gas-phase dissociative electron attachment e⁻ + HfPh(OMe)3 → HfPh(OMe)2⁻ + OCH3 by PBE0-D3(BJ)//ωB97X-D3(BJ) (remark: not checked against measurements) -> thermochemical reaction threshold ΔE(0 K) 4.79 eV
the gas-phase ion-pair formation e⁻ + SiCl2(NEtMe) → SiCl2⁻ + NEtMe⁺ (rearranged) + e⁻ by r2SCAN-D4//ωB97X-D3(BJ) (remark: not checked against measurements) -> thermochemical reaction threshold ΔE(0 K) 6.33 eV
gas-phase electron-impact dissociative ionization MoOI2 + e⁻ → I⁺ + MoOI + 2e⁻ by CCSD(T)//ωB97X-D3(BJ) (remark: not checked against measurements; some of this molecule's thresholds have a large triples correction; includes a large, rough spin-orbit shift) -> thermochemical reaction threshold ΔE(0 K) 13.34 eV
gas-phase dissociative electron attachment e⁻ + P(vinyl)3 → P(vinyl)2⁻ + C2H3 by ωB97M-V//ωB97X-D3(BJ) (remark: not checked against measurements) -> thermochemical reaction threshold ΔE(0 K) 1.84 eV
TaCl5⁻ + CO channel of dissociative attachment to TaCl5(CO) in the gas phase by r2SCAN-D4//ωB97X-D3(BJ) (remark: not checked against measurements) -> thermochemical reaction threshold ΔE(0 K) -1.89 eV
gas-phase PH3⁺ formation via e⁻ + W(CO)3(PH3) → W(CO)3 + PH3⁺ + 2e⁻ by ωB97M-V//ωB97X-D3(BJ) (remark: not checked against measurements) -> thermochemical reaction threshold ΔE(0 K) 11.36 eV
the gas-phase dissociative electron attachment e⁻ + GaHBr2 → GaHBr⁻ + Br by ωB97M-V//ωB97X-D3(BJ) (remark: not checked against measurements) -> thermochemical reaction threshold ΔE(0 K) 1.55 eV
gas-phase dipolar dissociation e⁻ + Ge2H6 → GeH3⁺ + GeH3⁻ + e⁻ by B2GP-PLYP-D3(BJ)//ωB97X-D3(BJ) (remark: not checked against measurements) -> thermochemical reaction threshold ΔE(0 K) 9.39 eV
Co⁻ + OAc channel in DEA to Co(OAc) in the gas phase by r2SCAN-D4//ωB97X-D3(BJ) (remark: not checked against measurements) -> thermochemical reaction threshold ΔE(0 K) 2.62 eV
gas-phase dissociative electron attachment e⁻ + SnMe(NMe2)2 → Sn(NMe2)2 + CH3⁻ by PBE0-D3(BJ)//ωB97X-D3(BJ) (remark: not checked against measurements) -> thermochemical reaction threshold ΔE(0 K) 1.06 eV
the gas-phase dissociative electron attachment e⁻ + BHEt2 → BEt2 + H⁻ by r2SCAN-D4//ωB97X-D3(BJ) (remark: not checked against measurements) -> thermochemical reaction threshold ΔE(0 K) 3.51 eV
the gas-phase ion-pair formation e⁻ + GeH(OH)3 → GeH(OH)2⁺ + OH⁻ + e⁻ by B2GP-PLYP-D3(BJ)//ωB97X-D3(BJ) (remark: not checked against measurements) -> thermochemical reaction threshold ΔE(0 K) 10.19 eV
gas-phase electron-impact dissociative ionization e + ReO2 → ReO⁺ + O + 2e by PBE0-D3(BJ)//ωB97X-D3(BJ) (remark: not checked against measurements; a ground state's spin is unsure) -> thermochemical reaction threshold ΔE(0 K) 15.11 eV
Cl⁻ formation from gaseous MoFCl3 by electron-induced ion-pair dissociation, leaving MoFCl2⁺ by ωB97M-V//ωB97X-D3(BJ) (remark: not checked against measurements) -> thermochemical reaction threshold ΔE(0 K) 8.88 eV
the gas-phase dissociative electron attachment e⁻ + SnCp → Sn⁻ + Cp by CCSD(T)//ωB97X-D3(BJ) (remark: not checked against measurements) -> thermochemical reaction threshold ΔE(0 K) 1.15 eV
dissociative (e,2e) ionization of gas-phase Ga(AsH3) to Ga⁺ and neutral AsH3 by B2GP-PLYP-D3(BJ)//ωB97X-D3(BJ) (remark: not checked against measurements) -> thermochemical reaction threshold ΔE(0 K) 6.16 eV
e⁻ + Mn2(CO)10 → [Mn(CO)5]⁻ + Mn(CO)5 (DEA, gas phase) by B2GP-PLYP-D3(BJ)//ωB97X-D3(BJ) (remark: not checked against measurements) -> thermochemical reaction threshold ΔE(0 K) -1.61 eV
F⁻ formation from gaseous RuF2(CO)4 by electron-induced ion-pair dissociation, leaving RuF(CO)4⁺ by B2GP-PLYP-D3(BJ)//ωB97X-D3(BJ) (remark: not checked against measurements) -> thermochemical reaction threshold ΔE(0 K) 8.12 eV
dissociative attachment process e + NbBr4 → Br⁻ + NbBr3 in the gas phase by B2GP-PLYP-D3(BJ)//ωB97X-D3(BJ) (remark: not checked against measurements) -> thermochemical reaction threshold ΔE(0 K) 0.43 eV
the gas-phase dissociative ionization e⁻ + Si(NMe2)3(OMe) → Si(NMe2)3 + OCH3⁺ (rearranged) + 2 e⁻ by ωB97M-V//ωB97X-D3(BJ) (remark: not checked against measurements) -> thermochemical reaction threshold ΔE(0 K) 12.41 eV
gas-phase negative ion production via e⁻ + CF3OCF=CF2 → CF3OCFCF + F⁻, parent molecule: perfluoro(methyl vinyl ether) by ωB97M-V//ωB97X-D3(BJ) (remark: not checked against measurements) -> thermochemical reaction threshold ΔE(0 K) 2.20 eV
gas-phase ion-pair formation e⁻ + Cu(acac)(PF3) → Cu(PF3)⁺ + acac⁻ + e⁻, acac: acetylacetonato by ωB97M-V//ωB97X-D3(BJ) (remark: not checked against measurements) -> thermochemical reaction threshold ΔE(0 K) 8.12 eV
gas-phase ion-pair formation e⁻ + BMe2(OAc) → BMe2⁺ + OAc⁻ + e⁻ by PBE0-D3(BJ)//ωB97X-D3(BJ) (remark: not checked against measurements) -> thermochemical reaction threshold ΔE(0 K) 8.54 eV
the gas-phase dissociative ionization e⁻ + Co(CO)2(NO)(NH3) → Co(CO)(NO)(NH3) + CO⁺ + 2 e⁻ by B2GP-PLYP-D3(BJ)//ωB97X-D3(BJ) (remark: not checked against measurements) -> thermochemical reaction threshold ΔE(0 K) 15.69 eV
the gas-phase dissociative ionization e⁻ + IrO2(OH)2 → IrO(OH)2 + O⁺ + 2 e⁻ by CCSD(T)//ωB97X-D3(BJ) (remark: not checked against measurements; a large triples correction) -> thermochemical reaction threshold ΔE(0 K) 16.73 eV
gas-phase DEA channel HC3N + e⁻ → NCC + CH⁻, parent molecule: cyanoacetylene by B2GP-PLYP-D3(BJ)//ωB97X-D3(BJ) (remark: not checked against measurements) -> thermochemical reaction threshold ΔE(0 K) 8.17 eV
gas-phase dissociative ionization e⁻ + V(OMe)3 → V(OMe)2⁺ + OCH3 + 2 e⁻ by r2SCAN-D4//ωB97X-D3(BJ) (remark: not checked against measurements) -> thermochemical reaction threshold ΔE(0 K) 10.58 eV
gas-phase electron-impact dissociative ionization SnClI2 + e⁻ → I⁺ + SnClI + 2e⁻ by CCSD(T)//ωB97X-D3(BJ) (remark: not checked against measurements) -> thermochemical reaction threshold ΔE(0 K) 11.09 eV
the gas-phase dissociative electron attachment e⁻ + RuOBr4 → RuBr4⁻ + O by B2GP-PLYP-D3(BJ)//ωB97X-D3(BJ) (remark: not checked against measurements; a ground state's spin is unsure) -> thermochemical reaction threshold ΔE(0 K) 0.35 eV
gas-phase dissociative electron attachment e⁻ + ScMe2(OH) → ScMe(OH)⁻ + CH3 by B2GP-PLYP-D3(BJ)//ωB97X-D3(BJ) (remark: not checked against measurements) -> thermochemical reaction threshold ΔE(0 K) 2.19 eV
gas-phase electron-impact dissociative ionization e + PtF5 → PtF4⁺ + F + 2e by B2GP-PLYP-D3(BJ)//ωB97X-D3(BJ) (remark: not checked against measurements) -> thermochemical reaction threshold ΔE(0 K) 13.72 eV
CFBr⁻ + CF2 channel of dissociative attachment to C2F3Br in the gas phase, parent molecule: bromotrifluoroethylene by PBE0-D3(BJ)//ωB97X-D3(BJ) (remark: not checked against measurements) -> thermochemical reaction threshold ΔE(0 K) 2.48 eV